{"compound": "clean AlN(10-10)", "system": "surface N atom (bonded to 3 Al, and to Hf of the adsorbate; 0.1 Å above the adsorbate-free surface's top heavy atom) beside adsorbed HfCp(NMe2)3 (with a ligand detached from its metal), coverage 0.59 per nm²", "method": "r2SCAN on r2SCAN+rVV10 geometries", "remark": "partly dissociated, with a bond stretched by over 18%; at best metastable, as a reacted form is lower", "Bader charge of N (ground state) [e]": -2.25, "Bader charge of N (with the core hole, counting its charge) [e]": -1.69}